Calculated properties

1. trigonal RaSrPd₂O₆ (space group P3m1): hybrid DFT (HSE06) (remark: doubtful: it includes the strain energy of another functional's geometry) ΔH_mix relative to RaPdO₃ (P63mc) and SrPdO₃ (P63mc) 14.33 meV/atom